{"formula": "Li2ReH9", "sg": "Cm", "xc": "r²SCAN", "electron density of states mass [m_e]": 4.5, "effective density of conduction states at 300 K [per cm³]": 2.4e+20, "distance to the next conduction band [eV]": 0.32, "hole mass [m_e]": 6.1, "hole density of states mass [m_e]": 8.0, "effective density of valence states at 300 K [per cm³]": 5.7e+20}
{"formula": "Cs2BaCdI6", "sg": "Fm-3m, #225", "xc": "r²SCAN+rVV10", "electron density of states mass [m_e]": 0.36, "effective density of conduction states at 300 K [per cm³]": 5.3e+18, "distance to the next conduction band [eV]": 1.32, "hole mass [m_e]": 1.5, "hole density of states mass [m_e]": 6.0, "effective density of valence states at 300 K [per cm³]": 3.7e+20}
{"formula": "NaGaGeO4", "sg": "I-4", "xc": "r²SCAN", "electron density of states mass [m_e]": 0.42, "effective density of conduction states at 300 K [per cm³]": 6.8e+18, "distance to the next conduction band [eV]": 4.49, "hole mass [m_e]": 3.6, "hole density of states mass [m_e]": 9.3, "effective density of valence states at 300 K [per cm³]": 7.1e+20}
{"formula": "Pb4PoS3", "sg": "Amm2, #38", "xc": "r²SCAN+rVV10", "electron density of states mass [m_e]": 0.22, "effective density of conduction states at 300 K [per cm³]": 2.5e+18, "distance to the next conduction band [eV]": 0.15, "hole mass [m_e]": 0.18, "hole density of states mass [m_e]": 0.29, "effective density of valence states at 300 K [per cm³]": 4e+18}
{"formula": "CaPbIn2O6", "sg": "R3, #146", "xc": "r²SCAN", "electron density of states mass [m_e]": 0.25, "effective density of conduction states at 300 K [per cm³]": 3.1e+18, "distance to the next conduction band [eV]": 3.70, "hole mass [m_e]": 7.4, "hole density of states mass [m_e]": 18, "effective density of valence states at 300 K [per cm³]": 1.9e+21}
{"formula": "ordered Cs0.4Li0.6I", "sg": "C2/m, #12", "xc": "r²SCAN+rVV10", "electron density of states mass [m_e]": 0.56, "effective density of conduction states at 300 K [per cm³]": 1.1e+19, "distance to the next conduction band [eV]": 0.50, "hole mass [m_e]": 1.3, "hole density of states mass [m_e]": 1.6, "effective density of valence states at 300 K [per cm³]": 5.3e+19}
{"formula": "Sr3Sb2Te2S4", "sg": "R-3m, #166", "xc": "r²SCAN+rVV10", "electron density of states mass [m_e]": 0.35, "effective density of conduction states at 300 K [per cm³]": 5.2e+18, "distance to the next conduction band [eV]": 0.28, "hole mass [m_e]": 2.1, "hole density of states mass [m_e]": 1.7, "effective density of valence states at 300 K [per cm³]": 5.7e+19}
{"formula": "C3H14AgClN6OS3", "sg": "P-1", "xc": "r²SCAN+rVV10", "electron density of states mass [m_e]": 3.1, "effective density of conduction states at 300 K [per cm³]": 1.4e+20, "distance to the next conduction band [eV]": 0.25, "hole mass [m_e]": 5.4, "hole density of states mass [m_e]": 7.2, "effective density of valence states at 300 K [per cm³]": 4.8e+20}
{"formula": "NaCrGe2O6 pyroxene", "xc": "r²SCAN+U", "electron density of states mass [m_e]": 2.2, "effective density of conduction states at 300 K [per cm³]": 8e+19, "distance to the next conduction band of its spin [eV]": 0.00, "distance to the conduction bottom of the other spin [eV]": 0.50, "hole mass [m_e]": 7.0, "hole density of states mass [m_e]": 5.5}
{"formula": "K3Ru2O6", "sg": "R3", "xc": "r²SCAN", "electron density of states mass [m_e]": 18, "effective density of conduction states at 300 K [per cm³]": 1.9e+21, "distance to the next conduction band of its spin [eV]": 0.00, "hole mass [m_e]": 19, "hole density of states mass [m_e]": 13, "effective density of valence states at 300 K [per cm³]": 1.1e+21}
{"formula": "RbPuV2O8", "sg": "C2/m, #12", "xc": "r²SCAN", "electron density of states mass [m_e]": 23, "effective density of conduction states at 300 K [per cm³]": 2.7e+21, "distance to the next conduction band of its spin [eV]": 0.06, "distance to the conduction bottom of the other spin [eV]": 0.40, "hole mass [m_e]": 3.1, "hole density of states mass [m_e]": 3.5}
{"formula": "NiFe5O8", "sg": "C2/m, #12", "xc": "r²SCAN+U", "electron density of states mass [m_e]": 2.1, "effective density of conduction states at 300 K [per cm³]": 7.7e+19, "distance to the next conduction band of its spin [eV]": 0.18, "distance to the conduction bottom of the other spin [eV]": 0.70, "hole mass [m_e]": 3.1, "hole density of states mass [m_e]": 1.9}
{"formula": "PbCrTcO6", "sg": "P312, #149", "xc": "r²SCAN", "electron density of states mass [m_e]": 6.7, "effective density of conduction states at 300 K [per cm³]": 4.3e+20, "distance to the next conduction band of its spin [eV]": 0.24, "distance to the conduction bottom of the other spin [eV]": 0.37, "hole mass [m_e]": 1.1, "hole density of states mass [m_e]": 1.9}
{"formula": "C17H11BCl2F2N2O2", "sg": "P-1", "xc": "r²SCAN+rVV10", "electron density of states mass [m_e]": 9.0, "effective density of conduction states at 300 K [per cm³]": 6.8e+20, "distance to the next conduction band [eV]": 0.01, "hole mass [m_e]": 28, "hole density of states mass [m_e]": 12, "effective density of valence states at 300 K [per cm³]": 1.1e+21}
{"formula": "CsRb2PbBr5", "sg": "Immm, #71", "xc": "r²SCAN+rVV10", "electron density of states mass [m_e]": 2.0, "effective density of conduction states at 300 K [per cm³]": 6.8e+19, "distance to the next conduction band [eV]": 0.73, "hole mass [m_e]": 0.57, "hole density of states mass [m_e]": 2.1, "effective density of valence states at 300 K [per cm³]": 7.7e+19}
{"formula": "Rb3ReF8", "sg": "P63mc, #186", "xc": "r²SCAN", "electron density of states mass [m_e]": 31, "effective density of conduction states at 300 K [per cm³]": 4.4e+21, "distance to the next conduction band of its spin [eV]": 0.00, "distance to the conduction bottom of the other spin [eV]": 0.34, "hole density of states mass [m_e]": 19, "effective density of valence states at 300 K [per cm³]": 2.1e+21}
{"formula": "HoErCBr2", "sg": "P3m1", "xc": "r²SCAN+rVV10", "electron density of states mass [m_e]": 1.5, "effective density of conduction states at 300 K [per cm³]": 4.8e+19, "distance to the next conduction band [eV]": 3.45, "hole mass [m_e]": 1.8, "hole density of states mass [m_e]": 4.6, "effective density of valence states at 300 K [per cm³]": 2.4e+20}
{"formula": "Cs2PbBrCl3", "sg": "I4mm, #107", "xc": "r²SCAN+rVV10", "electron density of states mass [m_e]": 0.87, "effective density of conduction states at 300 K [per cm³]": 2e+19, "distance to the next conduction band [eV]": 0.00, "hole mass [m_e]": 0.38, "hole density of states mass [m_e]": 1.1, "effective density of valence states at 300 K [per cm³]": 2.9e+19}
{"formula": "Ca6AsN2Br3", "sg": "C2/m, #12", "xc": "r²SCAN", "electron density of states mass [m_e]": 1.5, "effective density of conduction states at 300 K [per cm³]": 4.8e+19, "distance to the next conduction band [eV]": 0.34, "hole mass [m_e]": 8.6, "hole density of states mass [m_e]": 9.4, "effective density of valence states at 300 K [per cm³]": 7.2e+20}
{"formula": "ordered Mg0.5Hg0.5S", "sg": "Cm, #8", "xc": "r²SCAN", "electron density of states mass [m_e]": 0.19, "effective density of conduction states at 300 K [per cm³]": 2e+18, "distance to the next conduction band [eV]": 1.02, "hole mass [m_e]": 1.3, "hole density of states mass [m_e]": 2.2, "effective density of valence states at 300 K [per cm³]": 8.5e+19}
{"formula": "SrCa5S6", "sg": "C2/m, #12", "xc": "r²SCAN", "electron density of states mass [m_e]": 1.0, "effective density of conduction states at 300 K [per cm³]": 2.7e+19, "distance to the next conduction band [eV]": 0.69, "hole mass [m_e]": 0.90, "hole density of states mass [m_e]": 1.8, "effective density of valence states at 300 K [per cm³]": 5.9e+19}
{"formula": "C7H13NO4", "sg": "Pc, #7", "xc": "r²SCAN+rVV10", "electron density of states mass [m_e]": 5.5, "effective density of conduction states at 300 K [per cm³]": 3.3e+20, "distance to the next conduction band [eV]": 0.00, "hole mass [m_e]": 7.4, "hole density of states mass [m_e]": 9.7, "effective density of valence states at 300 K [per cm³]": 7.6e+20}
{"formula": "GdZnAsO", "sg": "P4/nmm, #129", "xc": "r²SCAN", "electron density of states mass [m_e]": 0.40, "effective density of conduction states at 300 K [per cm³]": 6.3e+18, "distance to the next conduction band of its spin [eV]": 0.19, "hole mass [m_e]": 0.41, "hole density of states mass [m_e]": 2.3, "effective density of valence states at 300 K [per cm³]": 8.5e+19}
{"formula": "K2Co(H2P2O7)2·2H2O", "sg": "P-1, #2", "xc": "r²SCAN+U", "electron density of states mass [m_e]": 18, "effective density of conduction states at 300 K [per cm³]": 1.9e+21, "distance to the next conduction band of its spin [eV]": 0.94, "distance to the conduction bottom of the other spin [eV]": 0.91, "hole density of states mass [m_e]": 13, "effective density of valence states at 300 K [per cm³]": 1.1e+21}
{"formula": "C6H14CuN4O12", "sg": "P-1, #2", "xc": "r²SCAN+rVV10", "electron density of states mass [m_e]": 14, "effective density of conduction states at 300 K [per cm³]": 1.3e+21, "distance to the next conduction band of its spin [eV]": 0.97, "distance to the conduction bottom of the other spin [eV]": 0.99, "hole mass [m_e]": 36, "hole density of states mass [m_e]": 16}
{"formula": "GeV2O4F2", "sg": "Pnma, #62", "xc": "r²SCAN+U", "electron density of states mass [m_e]": 10, "effective density of conduction states at 300 K [per cm³]": 8.4e+20, "distance to the next conduction band of its spin [eV]": 0.00, "hole mass [m_e]": 14, "hole density of states mass [m_e]": 11, "effective density of valence states at 300 K [per cm³]": 8.6e+20}
{"formula": "KNa2CuF6", "sg": "P21/c", "xc": "r²SCAN", "electron density of states mass [m_e]": 28, "effective density of conduction states at 300 K [per cm³]": 3.8e+21, "distance to the next conduction band of its spin [eV]": 0.00, "distance to the conduction bottom of the other spin [eV]": 4.51, "hole mass [m_e]": 8.8, "hole density of states mass [m_e]": 12}
{"formula": "K2NaPdF6", "sg": "I4/mmm, #139", "xc": "r²SCAN", "electron density of states mass [m_e]": 2.7, "effective density of conduction states at 300 K [per cm³]": 1.1e+20, "distance to the next conduction band of its spin [eV]": 0.53, "hole mass [m_e]": 13, "hole density of states mass [m_e]": 13, "effective density of valence states at 300 K [per cm³]": 1.1e+21}
{"formula": "C12H8Hg2I4N6", "sg": "P-1", "xc": "r²SCAN+rVV10", "electron density of states mass [m_e]": 18, "effective density of conduction states at 300 K [per cm³]": 1.9e+21, "distance to the next conduction band [eV]": 0.49, "hole mass [m_e]": 1.9, "hole density of states mass [m_e]": 2.6, "effective density of valence states at 300 K [per cm³]": 1.1e+20}
{"formula": "TlCr4VS8", "sg": "Cm, #8", "xc": "r²SCAN", "electron density of states mass [m_e]": 12, "effective density of conduction states at 300 K [per cm³]": 1e+21, "distance to the next conduction band of its spin [eV]": 0.29, "hole mass [m_e]": 4.6, "hole density of states mass [m_e]": 6.8, "effective density of valence states at 300 K [per cm³]": 4.4e+20}
{"formula": "NaLiThF6", "sg": "P42nm, #102", "xc": "r²SCAN", "electron density of states mass [m_e]": 19, "effective density of conduction states at 300 K [per cm³]": 2.1e+21, "distance to the next conduction band [eV]": 0.00, "hole mass [m_e]": 12, "hole density of states mass [m_e]": 21, "effective density of valence states at 300 K [per cm³]": 2.4e+21}
{"formula": "Rb3Ca2PbBr9", "sg": "P-3m1, #164", "xc": "r²SCAN+rVV10", "electron density of states mass [m_e]": 0.98, "effective density of conduction states at 300 K [per cm³]": 2.4e+19, "distance to the next conduction band [eV]": 0.09, "hole mass [m_e]": 5.3, "hole density of states mass [m_e]": 8.1, "effective density of valence states at 300 K [per cm³]": 5.8e+20}